Simulation summary

- NbMo2Al9 (Fmmm): HSE06 (remark: doubtful: the cell and its end members may not have kept one structure) energy of mixing from NbAl3 and MoAl3 in the I4/mmm structure -8.180 meV/atom
- Nb2MoAl9 (Fmmm): BEEF-vdW (remark: doubtful: the cell and its end members may not have kept one structure) energy of mixing from NbAl3 and MoAl3 in the I4/mmm structure -3.781 meV/atom